{"compound": "WC-type WN", "method": "r²SCAN", "formation energy [eV per atom]": -0.2, "measured": "formation enthalpy -24.5 kJ/mol (δ, WC-type, 298 K)"}
{"compound": "SrLa7Cr4Ru4O24", "space_group": "Pm", "method": "r²SCAN", "formation energy [eV per atom]": -2.7}
{"compound": "Sr4Al5SiAsO12", "space_group": "I-4", "method": "r²SCAN", "formation energy [eV per atom]": -3.1}
{"compound": "V2W3O14", "space_group": "P1", "method": "r²SCAN+D4", "formation energy [eV per atom]": -2.4}
{"compound": "Bi12RhTa2TcO28", "space_group": "P1", "method": "HSE", "formation energy [eV per atom]": -1.4}
{"compound": "WTeO6", "space_group": "R-3", "method": "r²SCAN+U", "formation energy [eV per atom]": -1.6}
{"compound": "MgSc8In22TcS48", "space_group": "P1", "method": "r²SCAN", "formation energy [eV per atom]": -1.1}
{"compound": "TaNb2Ge6", "space_group": "C222", "method": "r²SCAN", "formation energy [eV per atom]": -0.3}